Simulation summary

clean (110) surface of molybdenum, reaction MoOCl4 → MoOCl3* + Cl* at a full inhibitor layer of aniline (bound by aniline → C6H6N* + ½ H2; 2.6 per nm²), at a gas pressure of 10 Pa, in a 1.54 nm² simulation cell / transition-state theory on optB88-vdW//r2SCAN+rVV10 (remark: not checked against measurements; each molecule is taken to wait as the bound ion; from a constrained structure, not a true saddle; the adsorbed precursor is ionized, so this holds only at about one per cell; the inhibitors move aside, over an unknown barrier; the product can fall back, so it assumes a further step that takes 1 s; the top may be a constrained point on the way into the layer; with estimated vibrations) / log10 of the net rate per site in s⁻¹ at 250 °C, ignoring competing reactions: -12.7 / log10 of the net rate per site in s⁻¹ at 400 °C, ignoring competing reactions: -7.5 / log10 of the net rate per site in s⁻¹ at 550 °C, ignoring competing reactions: -6.1
clean (0001) surface of ruthenium, reaction [C4H9S]* + SiH3(NiPr2) → NiPr2* + [C4H9S]SiH3 (SiH3(NiPr2) = (diisopropylamino)silane) at a full inhibitor layer of butanethiol (bound by BuSH → C4H9S* + ½ H2; 5.7 per nm²), less one molecule per cell,, at a gas pressure of 10 Pa, in a 1.57 nm² simulation cell / transition-state theory on r2SCAN+rVV10 (remark: not checked against measurements; from a constrained structure, not a true saddle; the final products' energy is unknown; with estimated vibrations) / log10 of the net rate per site in s⁻¹ at 150 °C, ignoring competing reactions: -36.7 / log10 of the net rate per site in s⁻¹ at 250 °C, ignoring competing reactions: -29.9 / log10 of the net rate per site in s⁻¹ at 350 °C, ignoring competing reactions: -25.2
clean (110) surface of tungsten, reaction Hf(OiPr)4 → C12H27HfO4* + H* (by C-H scission; Hf(OiPr)4 = tetraisopropoxohafnium) at a full inhibitor layer of aniline (bound by aniline → C6H6N* + ½ H2; 2.0 per nm²), at a gas pressure of 10 Pa, in a 1.48 nm² simulation cell / transition-state theory on r2SCAN+rVV10 (remark: not checked against measurements; assumes that the H is carried off; no path to this product was searched; with estimated vibrations) / log10 of the net rate per site in s⁻¹ at 150 °C, ignoring competing reactions: -4.0 / log10 of the net rate per site in s⁻¹ at 250 °C, ignoring competing reactions: -0.8 / log10 of the net rate per site in s⁻¹ at 350 °C, ignoring competing reactions: -0.1
methylated amorphous SiO2 (a model of SiOCH), with 2.8 Si-CH3 and 1.4 OH per nm², reaction O-H* + SiH3Cl → O-SiH2Cl* + H2, 1.45 nm² cell, gas at 10 Pa / transition-state theory on r2SCAN+rVV10 (remark: this method missed its lab check on sticking probabilities; one patch of a glass that a learned potential made; the slab may have a lower form; with estimated vibrations) / log10 of the net rate per site in s⁻¹ at 150 °C, ignoring competing reactions: -11.9 / log10 of the net rate per site in s⁻¹ at 250 °C, ignoring competing reactions: -9.6 / log10 of the net rate per site in s⁻¹ at 350 °C, ignoring competing reactions: -8.0 / log10 of the net rate per site in s⁻¹ at 450 °C, ignoring competing reactions: -6.8
amorphous HfO2 with 6.7 OH/nm², reaction O-H* + HfCpCl3 → O-Hf(C5H5)Cl2* + HCl (HfCpCl3 = trichloro(cyclopentadienyl)hafnium) at a full inhibitor layer of bis(dimethylamino)dimethylsilane (bound by SiMe2(NMe2)2 + H* → SiC4H12N* + C2H7N; 1.7 per nm²), at a gas pressure of 10 Pa, in a 1.19 nm² simulation cell / transition-state theory on ωB97M-V//r2SCAN+rVV10 (remark: not checked against measurements; from a constrained structure, not a true saddle; one patch of a glass that a learned potential made; with estimated vibrations) / log10 of the net rate per site in s⁻¹ at 150 °C, ignoring competing reactions: -4.8 / log10 of the net rate per site in s⁻¹ at 250 °C, ignoring competing reactions: -3.8 / log10 of the net rate per site in s⁻¹ at 350 °C, ignoring competing reactions: -3.1
β-phase Si3N4(0001) covered by 6.0 OH and 6.0 NH per nm², reaction C4H12NSi* + H2 → C4H13NSi + H* at a full inhibitor layer of bis(dimethylamino)dimethylsilane (bound by SiMe2(NMe2)2 + H* → SiC4H12N* + C2H7N; 2.0 per nm²), at a gas pressure of 10 Pa, in a 1.50 nm² simulation cell / transition-state theory on HSE06-D3(BJ)//r2SCAN+rVV10 (remark: r2SCAN+rVV10 missed its lab check on layers' densities and losses; the slab has a lower form) / log10 of the net rate per site in s⁻¹ at 150 °C, ignoring competing reactions: -27.9 / log10 of the net rate per site in s⁻¹ at 250 °C, ignoring competing reactions: -22.0 / log10 of the net rate per site in s⁻¹ at 350 °C, ignoring competing reactions: -18.0 / log10 of the net rate per site in s⁻¹ at 450 °C, ignoring competing reactions: -15.1
clean (100)-oriented TiN surface, reaction MoF6 → MoF5* + F* at a full inhibitor layer of aniline (bound by aniline → C6H6N* + ½ H2; 4.5 per nm²), at a gas pressure of 10 Pa, in a 1.78 nm² simulation cell / transition-state theory on r2SCAN+rVV10 (remark: not checked against measurements; from a constrained structure, not a true saddle; the adsorbed precursor is ionized, so this holds only at about one per cell; the rate leaves out the wait in a deeper state, so may be far too fast; the top may be a constrained point on the way into the layer; with estimated vibrations) / log10 of the net rate per site in s⁻¹ at 250 °C, ignoring competing reactions: -3.8 / log10 of the net rate per site in s⁻¹ at 400 °C, ignoring competing reactions: -2.8 / log10 of the net rate per site in s⁻¹ at 550 °C, ignoring competing reactions: -2.1
clean (111) surface of copper, reaction HfCp(NMe2)3 → Hf(C5H5)(NMe2)2* + NMe2* (HfCp(NMe2)3 = (cyclopentadienyl)tris(dimethylamido)hafnium) at a full inhibitor layer of 1-octanethiol (bound by OctSH → C8H17S* + ½ H2; 6.1 per nm²), less one molecule per cell,, at a gas pressure of 10 Pa, in a 1.48 nm² simulation cell / transition-state theory on optB88-vdW//r2SCAN+rVV10 (remark: not checked against measurements; a lower path may exist; a surface atom is drawn up, over an unknown barrier; an inhibitor lifts off the surface, over an unknown barrier; from a constrained structure, not a true saddle; includes a rearrangement of the surface; the final products' energy is unknown; the inhibitors move aside, over an unknown barrier; with estimated vibrations) / log10 of the net rate per site in s⁻¹ at 150 °C, ignoring competing reactions: -78.5 / log10 of the net rate per site in s⁻¹ at 250 °C, ignoring competing reactions: -64.5 / log10 of the net rate per site in s⁻¹ at 350 °C, ignoring competing reactions: -55.1